Computed values

compound  symmetry  system  method  remark  carbon-13 contact hyperfine coupling [MHz]  ¹³C anisotropic hyperfine parameter b (A∥ = a + 2b) [MHz]  site spin magnetisation (Voronoi-cell integration) [electrons]
C  Fd-3m  O on C's site next to a vacancy of C, charge -2, spin 1, about Cs symmetry, nucleus: C with 4 C at 1.54 to 1.55 Å, 2.43 Å from the atom with the most spin, mean of 2 alike  PBEsol on HSE06 geometries  -  14.8  1.80  0.029
zinc-blende carborundum  -  C-site O paired with a Si vacancy (O_{C}–V_{Si}), 3C polytype, charge -1, spin 1/2, about Cs symmetry, nucleus: C with 3 Si at 1.78 to 1.80 Å, 3.31 Å from the atom with the most spin, mean of 2 alike  PBEsol on HSE06 geometries  not a gapped ground state in this method  59.7  19.4  0.232